Simulation summary

Within DFT (r2SCAN), rhombohedral CuBeAs (No. 166) is found to have a hole conductivity effective mass (directional harmonic mean) of 0.198 m₀.
Within HLE17, rhombohedral B2Al3P2As3 (No. 160) is found to have a hole conductivity effective mass (directional harmonic mean) of 0.312 m₀.
Within hybrid DFT (HSE06), tetragonal Na2Cs2OIBr (No. 107) (remark: doubtful) is found to have a hole conductivity effective mass (directional harmonic mean) of 2.622 m₀.
orthorhombic Zn4BeSe4Te (No. 44) was studied in DFT (r2SCAN) (remark: doubtful), where its hole conductivity effective mass (directional harmonic mean) equals 0.342 m₀.
rhombohedral ordered Mg0.2Cd0.8S0.4Te0.6 (No. 160) was studied in EV93, where its hole conductivity effective mass (directional harmonic mean) equals 0.352 m₀.
Within DFT-PBEsol, orthorhombic ordered Cs0.5Li0.5S (No. 44) (remark: doubtful) is found to have a hole conductivity effective mass (directional harmonic mean) of 1.230 m₀.
Within DFT (r2SCAN), tetragonal CsN3 (No. 123) (remark: doubtful) is found to have a hole conductivity effective mass (directional harmonic mean) of 2.290 m₀.
tetragonal GaHg2CuS4 (No. 82) was studied in PBEsol+U (remark: doubtful: the gap is so narrow that the bands may be inverted), where its hole conductivity effective mass (directional harmonic mean) equals 0.124 m₀.
trigonal AlGa2P2As (No. 156) was studied in PBEsol+D3(BJ), where its hole conductivity effective mass (directional harmonic mean) equals 0.234 m₀, its modulus of rigidity (Hill average) equals 46.32 GPa, its polycrystalline Young's modulus (Hill) equals 117.9 GPa, its elastic stiffness c11 equals 157.0 GPa and its elastic stiffness c12 equals 55.54 GPa.
Al4Si4Te3S (Pm) was studied in r2SCAN+rVV10, where its hole conductivity effective mass (directional harmonic mean) equals 0.451 m₀, its highest Γ-point phonon frequency of the simulation cell equals 491.6 cm⁻¹ and its ΔE_mix vs. R-3m AlSiTe and R-3m AlSiS equals 11.21 meV/atom.
Within DFT (r2SCAN), Na2MgZnAs2 (P-4m2) is found to have a hole conductivity effective mass (directional harmonic mean) of 0.195 m₀.
Within r2SCAN+SOC, triclinic Zn4Mg2Se3S2Te (No. 1) is found to have a hole conductivity effective mass (directional harmonic mean) of 0.446 m₀ and a ΔE_mix vs. P3 Mg2Zn4S5Te and P3 Mg2Zn4Se5Te of 6.324 meV/atom.
monoclinic AlGaSe3 (No. 9) was studied in DFT-PBEsol (remark: doubtful), where its hole conductivity effective mass (directional harmonic mean) equals 0.488 m₀.
Within vdW-DF-cx+U, rhombohedral MgSc2O4 (No. 160) is found to have a hole conductivity effective mass (directional harmonic mean) of 1.023 m₀.
trigonal ordered AlAs0.25Sb0.75 (No. 156) was studied in DFT (LDA) (remark: doubtful: the gap is so narrow that the bands may be inverted), where its hole conductivity effective mass (directional harmonic mean) equals 0.213 m₀.
monoclinic SnGeSi4 (No. 8) was studied in DFT (LDA), where its hole conductivity effective mass (directional harmonic mean) equals 0.173 m₀.
tetragonal Bi2Sr5O2 (No. 123) was studied in DFT (r2SCAN), where its hole conductivity effective mass (directional harmonic mean) equals 0.222 m₀.
Within DFT (LDA), PbZn3Se3Te (P3m1) is found to have a hole conductivity effective mass (directional harmonic mean) of 0.300 m₀.
triclinic ordered Mg0.75Zn0.25SiAs2 (No. 1) was studied in DFT-PBEsol, where its hole conductivity effective mass (directional harmonic mean) equals 0.247 m₀, its modulus of rigidity (Hill average) equals 29.64 GPa, its polycrystalline Young's modulus (Hill) equals 77.14 GPa, its highest Γ-point phonon frequency of the simulation cell equals 403.3 cm⁻¹, its ΔE_mix vs. Pna21 MgSiAs2 and Pna21 ZnSiAs2 equals 7.358 meV/atom and its VRH Poisson's ratio equals 0.301.
Within TASK, trigonal TiSi3C4 (No. 156) is found to have a hole conductivity effective mass (directional harmonic mean) of 0.731 m₀.
Within optB88-vdW, tetragonal AlZn2CuSe4 (No. 121) is found to have a hole conductivity effective mass (directional harmonic mean) of 0.353 m₀.
Within MS1, rhombohedral In2RaBr6 (No. 146) (remark: doubtful) is found to have a hole conductivity effective mass (directional harmonic mean) of 2.890 m₀.
Y2Ag2TeSe3 (Cm) was studied in WC, where its hole conductivity effective mass (directional harmonic mean) equals 0.419 m₀.
rhombohedral Bi2Ba3O8 (No. 166) was studied in DFT-PBEsol, where its hole conductivity effective mass (directional harmonic mean) equals 0.699 m₀, its modulus of rigidity (Hill average) equals 13.09 GPa, its polycrystalline Young's modulus (Hill) equals 36.85 GPa, its elastic stiffness c11 equals 84.01 GPa and its elastic stiffness c12 equals 37.87 GPa.
Within SCAN+rVV10, trigonal RhLi2O2F (No. 164) (remark: doubtful) is found to have a hole conductivity effective mass (directional harmonic mean) of 4.916 m₀.
tetragonal ordered MgS0.8Se0.2 (No. 139) was studied in DFT-PBEsol, where its hole conductivity effective mass (directional harmonic mean) equals 0.462 m₀.
Within DFT (LDA), tetragonal PbGa2MgN4 (No. 121) is found to have a hole conductivity effective mass (directional harmonic mean) of 0.240 m₀.
hexagonal Al3AsSb2 (No. 186) was studied in DFT (r2SCAN), where its hole conductivity effective mass (directional harmonic mean) equals 0.258 m₀.
Within hybrid DFT (HSE06), Mg4GeSe3S2 (Cm) is found to have a hole conductivity effective mass (directional harmonic mean) of 0.189 m₀, a highest Γ-point phonon frequency of the simulation cell of 264.6 cm⁻¹ and a ΔE_mix vs. I4 Mg4GeS5 and I4 Mg4GeSe5 of 9.908 meV/atom.
orthorhombic MgBaS2 (No. 63) was studied in DFT-PBEsol, where its hole conductivity effective mass (directional harmonic mean) equals 0.670 m₀.
monoclinic Ca6Se3Te2S (No. 12) was studied in DFT-PBEsol, where its hole conductivity effective mass (directional harmonic mean) equals 0.376 m₀, its modulus of rigidity (Hill average) equals 31.58 GPa, its polycrystalline Young's modulus (Hill) equals 77.79 GPa, its highest Γ-point phonon frequency of the simulation cell equals 249.3 cm⁻¹, its ΔE_mix vs. R-3m Ca2SeTe and R-3m Ca2SeS equals 18.40 meV/atom and its VRH Poisson's ratio equals 0.232.
Within DFT-PBEsol, monoclinic ordered SrZn0.5Cd0.5OTe (No. 8) is found to have a hole conductivity effective mass (directional harmonic mean) of 0.341 m₀, a modulus of rigidity (Hill average) of 20.21 GPa, a polycrystalline Young's modulus (Hill) of 53.03 GPa, a highest Γ-point phonon frequency of the simulation cell of 484.2 cm⁻¹, a ΔE_mix vs. Cmc21 SrZnOTe and Cmc21 SrCdOTe of -5.171 meV/atom and a VRH Poisson's ratio of 0.312.